Task: estimate the PET-OMat-S (machine-learned potential) result for AlAs₃In₄N₂ (R3m).
Answer: bulk modulus B 66 GPa